First-principles data

Within SevenNet-l3i5 (machine-learned potential), BeZn₄Se₂Te₃ (space group Cm, #8) is found to have a compression modulus of 48 GPa.
ordered Mg₀.₅Cd₀.₅RhN (space group P4/mmm, #123) was studied in HSE12s, where its compression modulus equals 151 GPa.
Within SevenNet-l3i5 (machine-learned potential), ordered SrPtSi₂.₅Ge₀.₅ (space group Amm2, #38) is found to have a compression modulus of 91 GPa.
Within PET-OMat-S (machine-learned potential), Zr₂RhHg intermetallic (space group P4/mmm, #123) (remark: doubtful: the cell is unstable against strain in DFT) is found to have a compression modulus of 113 GPa.
Within PET-OMAD-S (machine-learned potential), K2Cd2SSe2 (space group C2/m) is found to have a compression modulus of 21 GPa.
magnesium rhodium nickel carbide (MgRhNi₂C) (space group P4/mmm, #123) was studied in PBEsol, where its compression modulus equals 203 GPa.
Within PBEsol, ordered Mo₀.₅W₀.₅Pt₅ (space group C2/m, #12) is found to have a compression modulus of 291 GPa.
Al₂SeSI₂ (space group P1̄, #2) was studied in BEEF-vdW, where its compression modulus equals 8 GPa.
GaB₂P₂Sb (space group P3m1, #156) was studied in HISS, where its compression modulus equals 120 GPa.
ordered ZnAl₀.₅Ga₀.₅PO (space group Pc, #7) was studied in MACE-MPA-0 (machine-learned potential), where its compression modulus equals 97 GPa.
Within PBEsol, francium rubidium bismuth fluoride (Fr₂RbBiF₆) (space group Fm3̄m, #225) is found to have a compression modulus of 29 GPa.
cobalt palladium zinc nitride (CoPdZn₂N) (space group P4/mmm, #123) was studied in MACE-MPA-0 (machine-learned potential), where its compression modulus equals 134 GPa.
magnesium lanthanum niobium oxide (Mg₂LaNbO₆) (space group R3, #146) was studied in SevenNet-0 (machine-learned potential), where its compression modulus equals 112 GPa.
Within PET-OMAD-S (machine-learned potential), Cs₂GeCl₂I₂ (space group I4/mmm, #139) is found to have a compression modulus of 15 GPa.
LiYSSe (space group R3m, #160) was studied in PBEsol, where its compression modulus equals 48 GPa.
Zr₆PtPd intermetallic (space group Pm3̄, #200) was studied in PBEsol, where its compression modulus equals 135 GPa.
strontium magnesium lead sulfide (Sr₂MgPbS₄) (space group P2/m, #10) was studied in PET-OMAD-S (machine-learned potential), where its compression modulus equals 57 GPa.
ordered NaLiS₀.₅Se₀.₅ (space group P4mm, #99) was studied in PET-OMat-S (machine-learned potential), where its compression modulus equals 32 GPa.
Within optPBE-vdW, NbMnFeSn (space group F-43m) is found to have a compression modulus of 195 GPa.
Within PBEsol, potassium gallium cobalt oxide (K₂GaCoO₄) (space group Pm, #6) is found to have a compression modulus of 39 GPa.
ordered Ga₂Sb₀.₅As₀.₅Bi (space group I4̄, #82) was studied in PET-OMat-S (machine-learned potential), where its compression modulus equals 40 GPa.
Within PBEsol, tin platinum telluride (SnPtTe₄) (space group Imma, #74) is found to have a compression modulus of 24 GPa.
VRuIr2O8 (space group Immm) was studied in PBEsol (remark: doubtful), where its compression modulus equals 285 GPa.
LaPd₂Au₄ intermetallic (space group I4/mmm, #139) was studied in PBEsol, where its compression modulus equals 144 GPa.